hybrid DFT (HSE06) run on triclinic Ni3Cu2Al3 in P-1, no. 2 finished: computed band gap = 0.00 eV
EV93 run on wolframite-type GaNbO4(010) surface, 16.7 Å slab finished: computed band gap = 3.12 eV
revTPSS run on rhombohedral BaSiO3 in R-3m, no. 166 finished: computed band gap = 3.80 eV
WC run on tetragonal ordered Cs0.8K0.2Au(110) surface in P4/mmm, no. 123, 11.7 Å slab finished: computed band gap = 0.41 eV
hybrid DFT (HSE06) run on rhombohedral BaRh2In(10-10) surface in R-3m, no. 166, 4.0 Å slab finished: computed band gap = 0.00 eV
hybrid DFT (HSE06) run on tetragonal MgSnBi2(110) surface in I-42d, no. 122, 7.1 Å slab finished: computed band gap = 0.47 eV
HISS run on monoclinic Sr2ZrSnO6 in P2_1/c, no. 14 finished: computed band gap = 6.97 eV
N12 run on tetragonal Sc3Ru2Ga(110) surface in P4/mmm, no. 123, 9.1 Å slab finished: computed band gap = 0.00 eV